| Crystal | Symmetry | Case | Theory | Remark | Result |
|---|---|---|---|---|---|
| SrCaC2O6 | R-3 | - | r2SCAN meta-GGA | doubtful: the cell and its end members may not have kept one structure | energy of mixing from CaCO3 and SrCO3 in the R-3c structure -4.058 meV/atom |
| WVS3Se | P3m1 | +1.5% biaxial strain in the (0001) plane | r2SCAN+D3(BJ) | - | calculated band gap 0.0 eV |
| hafnium vanadium carbide (HfV2C3) | P-3m1 | - | LAK | - | formation energy -0.6 eV/atom |
| Rb4Pd2AsP3 | Pm | - | r2SCAN meta-GGA | doubtful | mean electronic relative permittivity 6.437; long-wavelength refractive index (mean over directions) 2.537 |